Simulation summary

amorphous In-Ga-Zn oxide (In:Ga:Zn = 3:1:1), In atom (neighbours O at 2.08, 2.13, 2.13, 2.14 and 2.26 Å; nearest metal Zn at 3.15 Å; 5.05 Å from the defect) at an O vacancy holding one H (charge 0; as H on metal; the missing O was bonded to 2 In and 1 Zn; nearest metals In at 1.9 Å, Zn at 2.0 Å, In at 2.5 Å, Ga at 3.3 Å and In at 3.5 Å) by LAK on r2SCAN geometries (remark: a learned potential made the glass; it may ionize in a larger cell; this form is never the stable one in HSE06) → s contribution to the local spin moment in the PAW sphere 0.003 electrons, p-electron spin moment of the atom within its PAW sphere 0.001 electrons, d spin density integrated over the atom's PAW sphere 0.000 electrons
amorphous mixed oxide of indium, gallium and zinc in the atomic proportions 1:3:6, Ga atom (neighbours O at 1.81, 1.90 and 1.90 Å; nearest metal Ga at 2.93 Å; 2.23 Å from the defect) with the most spin in its sphere at an O vacancy holding one H (charge 0; as H on metal; the missing O was bonded to 1 Ga and 3 Zn; nearest metals Zn at 1.8 Å, Zn at 2.0 Å, Ga at 2.2 Å, Zn at 2.5 Å and Zn at 3.2 Å) by HSE06 on r2SCAN geometries (remark: a learned potential made the glass; this form is never the stable one in HSE06) → s contribution to the local spin moment in the PAW sphere 0.117 electrons, p-electron spin moment of the atom within its PAW sphere 0.095 electrons, d spin density integrated over the atom's PAW sphere 0.010 electrons
amorphous mixed oxide of indium, gallium and zinc in the atomic proportions 1:3:2, Zn atom (neighbours O at 1.97, 1.97, 2.01 and 2.10 Å; nearest metal Ga at 3.11 Å; 3.7 Å from the defect) at an O vacancy with one H 3.9 Å away (charge 0; as H on metal; the missing O was bonded to 2 Ga and 1 Zn; the metals nearest to the vacant site are Zn at 1.4 Å, Ga at 1.9 Å, Ga at 2.3 Å, Zn at 3.1 Å and Zn at 3.7 Å) by HSE06 on r2SCAN geometries (remark: a learned potential made the glass; this form is never the stable one in HSE06) → s contribution to the local spin moment in the PAW sphere 0.003 electrons, p-electron spin moment of the atom within its PAW sphere 0.003 electrons, d spin density integrated over the atom's PAW sphere 0.002 electrons
In-Zn-O in the amorphous phase (In:Zn at. ratio 1:3), In atom (neighbours O at 2.15, 2.17, 2.17, 2.18, 2.26 and 2.37 Å; nearest metal Zn at 2.96 Å; 7.48 Å from the defect) at an O vacancy holding one H (charge 0; as H on metal; the missing O was bonded to 2 In and 2 Zn; nearest metals In at 2.0 Å, Zn at 2.1 Å, Zn at 2.3 Å, In at 2.6 Å and Zn at 2.7 Å) by HSE06 on r2SCAN geometries (remark: a learned potential made the glass; it may ionize in a larger cell; this form is never the stable one in HSE06) → s contribution to the local spin moment in the PAW sphere 0.003 electrons, p-electron spin moment of the atom within its PAW sphere 0.000 electrons, d spin density integrated over the atom's PAW sphere 0.000 electrons
melt-quenched amorphous InGaZnO₄ (quench rate 3 K/ps), Ga atom (neighbours O at 1.81, 1.93, 1.99 and 2.32 Å; H at 1.68 Å; nearest metal Zn at 3.10 Å; 1.68 Å from the defect) at an O vacancy holding one H (charge 0; as H on metal; the missing O was bonded to 3 Ga; nearest metals Ga at 1.7 Å, Ga at 1.9 Å, Ga at 2.2 Å, Ga at 3.0 Å and Zn at 3.4 Å) by HSE06 on r2SCAN geometries (remark: a learned potential made the glass; this form is never the stable one in HSE06) → s contribution to the local spin moment in the PAW sphere 0.026 electrons, p-electron spin moment of the atom within its PAW sphere 0.042 electrons, d spin density integrated over the atom's PAW sphere 0.009 electrons
amorphous mixed oxide of indium, gallium and zinc in the atomic proportions 1:2:1, Ga atom (neighbours O at 1.84, 1.89, 1.94, 2.04 and 2.04 Å; nearest metal Zn at 2.83 Å; 4.02 Å from the defect) at an O vacancy with one H 2.0 Å away (charge 0; as H on metal; the missing O was bonded to 2 Ga and 1 Zn; the metals nearest to the vacant site are Ga at 1.6 Å, Zn at 2.1 Å, Ga at 2.3 Å, Ga at 3.1 Å and Zn at 3.1 Å) by HSE06 on r2SCAN geometries (remark: a learned potential made the glass; this form is never the stable one in HSE06) → s contribution to the local spin moment in the PAW sphere 0.001 electrons, p-electron spin moment of the atom within its PAW sphere 0.002 electrons, d spin density integrated over the atom's PAW sphere 0.001 electrons
amorphous In-Ga-Zn oxide (In:Ga:Zn = 2:1:1), In atom (neighbours O at 2.11, 2.18, 2.20, 2.21, 2.25 and 2.64 Å; nearest metal Zn at 3.24 Å; 3.97 Å from the defect) at an O vacancy with one H 2.3 Å away (charge 0; as H on metal; the missing O was bonded to 4 In; the metals nearest to the vacant site are In at 1.9 Å, In at 2.3 Å, In at 2.6 Å, In at 2.8 Å and In at 3.5 Å) by LAK on r2SCAN geometries (remark: a learned potential made the glass; this form is never the stable one in HSE06) → s contribution to the local spin moment in the PAW sphere 0.002 electrons, p-electron spin moment of the atom within its PAW sphere 0.000 electrons, d spin density integrated over the atom's PAW sphere 0.000 electrons
In-Ga-O in the amorphous phase (In:Ga at. ratio 1:2), In atom (neighbours O at 2.08, 2.12, 2.19, 2.21, 2.21 and 2.45 Å; nearest metal Ga at 3.28 Å; 5.79 Å from the defect) at an O vacancy holding one H (charge 0; as H on metal; the missing O was bonded to 1 In and 2 Ga; nearest metals Ga at 1.7 Å, Ga at 1.9 Å, Ga at 3.0 Å, Ga at 3.2 Å and In at 3.3 Å) by HSE06 on r2SCAN geometries (remark: a learned potential made the glass; it may ionize in a larger cell; this form is never the stable one in HSE06) → s contribution to the local spin moment in the PAW sphere 0.004 electrons, p-electron spin moment of the atom within its PAW sphere 0.001 electrons, d spin density integrated over the atom's PAW sphere 0.001 electrons
amorphous In-Ga-Zn oxide (In:Ga:Zn = 2:1:3), Zn atom (neighbours O at 1.95 and 2.05 Å; nearest metal Zn at 2.89 Å; 1.87 Å from the defect) with the most spin in its sphere at an O vacancy holding one H (charge 0; as H on metal; the missing O was bonded to 1 In and 2 Zn; nearest metals Zn at 1.9 Å, In at 2.2 Å, Zn at 2.2 Å, In at 2.8 Å and Zn at 3.1 Å) by r2SCAN (remark: a learned potential made the glass; it may ionize in a larger cell; this form is never the stable one in HSE06) → s contribution to the local spin moment in the PAW sphere 0.163 electrons, p-electron spin moment of the atom within its PAW sphere 0.063 electrons, d spin density integrated over the atom's PAW sphere -0.006 electrons
Ga-Zn-O in the amorphous phase (Ga:Zn at. ratio 1:5), Zn atom (neighbours O at 1.93, 1.99, 2.03 and 2.05 Å; nearest metal Zn at 2.79 Å; 2.67 Å from the defect) at an O vacancy holding one H (charge 0; as H on metal; the missing O was bonded to 1 Ga and 2 Zn; nearest metals Zn at 1.8 Å, Zn at 2.1 Å, Zn at 2.7 Å, Ga at 2.7 Å and Zn at 2.8 Å) by r2SCAN (remark: a learned potential made the glass; this form is never the stable one in HSE06) → s contribution to the local spin moment in the PAW sphere 0.003 electrons, p-electron spin moment of the atom within its PAW sphere 0.002 electrons, d spin density integrated over the atom's PAW sphere 0.003 electrons
amorphous mixed oxide of indium, gallium and zinc in the atomic proportions 1:4:1, Zn atom (neighbours O at 1.94, 2.02, 2.03 and 2.04 Å; nearest metal In at 3.03 Å; 2.08 Å from the defect) at an O vacancy holding one H (charge 0; as H on metal; the missing O was bonded to 2 Ga and 1 Zn; nearest metals Ga at 1.8 Å, Ga at 1.9 Å, Zn at 2.1 Å, Zn at 3.5 Å and In at 3.7 Å) by HSE06 on r2SCAN geometries (remark: a learned potential made the glass; it may ionize in a larger cell; this form is never the stable one in HSE06) → s contribution to the local spin moment in the PAW sphere 0.008 electrons, p-electron spin moment of the atom within its PAW sphere 0.011 electrons, d spin density integrated over the atom's PAW sphere 0.009 electrons
amorphous In-Ga-Zn oxide (In:Ga:Zn = 1:1:2), H atom (neighbours Ga at 1.61 Å (which has 3 O), Ga at 1.79 Å (4 O); nearest O at 2.48 and 2.49 Å) at an O vacancy with one H 3.1 Å away (charge 0; as H on metal; the missing O was bonded to 2 Ga and 1 Zn; the metals nearest to the vacant site are In at 1.9 Å, Zn at 2.2 Å, Ga at 2.7 Å, In at 3.0 Å and Ga at 3.1 Å) by HSE06 on r2SCAN geometries (remark: a learned potential made the glass; it may ionize in a larger cell; this form is never the stable one in HSE06) → s contribution to the local spin moment in the PAW sphere 0.001 electrons